DFT results

compound & symmetry & system & functional & remark & result \\
\hline
the fourth transition state in the aqueous oxidation of the Si-H bond of SiH2(NH2)-H (a cluster model of hydrogen-rich nitride or polysilazane) by HO2⁻ & - & 3 further explicit waters, etchant at 1 mol/L, multistep oxidation; at this point: H-O forms, Si-H breaks and O-O breaks & B3LYP-D4/C-PCM & - & length of the Si–H bond to the leaving group 1.618 angstrom; imaginary frequency (absolute value) 741 cm^-1 \\
(110) surface of germanium with one H atop every top-layer Ge atom & - & etch step (*Ge)(*GeH)2GeF + F(g) → (*GeH)2GeF2 + *Ge• (F• breaking the Ge-Ge back bond), 1.36 nm² cell & r2SCAN+rVV10 & - & bond distance of the new Ge–F bond in the final state 1.75 angstrom \\
CW & P-6m2 & interstitial phosphorus, another low site, P next to 3 C, 1.68 Å from the nearest ideal C site & r²SCAN & - & q_Bader(P) 0.67 e; phosphorus atomic volume V from Bader partitioning 7.8 Å3 \\
the aqueous equilibrium [Au(C3H3O4)(OH)(H2O)2]⁺ + C3H2O4²⁻ ⇌ [Au(C3H2O4)2]⁻ + 3 H2O & - & ligand, in any protonation state: malonate & PBE0-D3(BJ)/SMD//B3LYP-D4 with 12 explicit outer waters & the same calculation in ωB97M-V/SMD missed its lab check; the method's mean absolute error on like measurements is 3.3 log units & decadic logarithm of the complexation constant at 25 °C 6.7 \\
NTi & Fm-3m & ordered alloy with Ir substituting for 1 of 8 Ti atoms, neutral Ti7IrN8 cell of symmetry Fm-3m & r²SCAN & - & average lattice constant a (per host unit cell) 4.251 angstrom \\
hydroxylated α-Al₂O₃(1-102) surface with 4.1 terminal and 4.1 bridging OH groups per nm² & - & band of the bend of OH bonded to Al and Hf (the higher in wavenumber of 2 such; one mode per cell) at the reacting site after the step O-H* + HfCl4 → O-HfCl3* + HCl, 1.2 nm² cell & GGA-PBEsol & not checked against measurements; the product may have lower forms & infrared intensity per cell for polarization perpendicular to the surface 35 km/mol \\
alpha-quartz O₂Si & - & oxygen vacancy defect neighboring a substitutional germanium impurity at the silicon site, net spin 0 μB at charge +2 and 1 μB at charge +1 & HISS & one charge is never the lowest (negative U); an unsure charge correction; such values missed their lab check & reorganisation energy λ for q = +2, starting at the q = +1 equilibrium geometry 2.29 eV; reorganisation energy λ for q = +1, starting at the q = +2 equilibrium geometry 3.41 eV \\
short-circuited TiN(111)/Hf₀.₅Zr₀.₅O₂(001)/TiN(111) capacitor with a polar Pca2_1 film and Ti-terminated electrodes & - & 8 cation planes thick, ordered alloy, rock-salt TiN strained to fit the film, single domain, polarization counted from cubic fluorite, with Sn in place of all the outermost cations at its top interface, polarized away from the top interface & RPBE on r2SCAN+rVV10 geometries & the same calculation in HSE06 missed its lab check; an interface reacted; the film became distorted at an interface & Φn (P pointing away from the interface) 2.39 eV; electron Schottky barrier height with polarization pointing toward the interface 0.56 eV; hole barrier Φh at the interface with negative bound polarization charge 1.74 eV; hole SBH at the interface on the head side of the polarization vector 3.58 eV \\